crystal & method & result \\
\hline
Σ13(320) GB in Ir & r2SCAN (VASP, on a learned potential's structure, coarse mesh) & specific grain-boundary energy 1.96 J/m² \\
form II of the (11-24) grain boundary in Ru & PET-MAD (a learned potential) & specific grain-boundary energy 1.80 J/m²; excess volume per unit grain boundary area 0.227 Å \\
Cu Σ3(112) grain boundary & r²SCAN & specific grain-boundary energy 0.679 J/m²; excess volume per unit grain boundary area 0.130 Å; area-specific resistance 0.1053 fΩ m² \\
Σ13(134) GB in Mo & r²SCAN & specific grain-boundary energy 1.95 J/m²; excess volume per unit grain boundary area 0.276 Å; area-specific resistance 0.7552 fΩ m² \\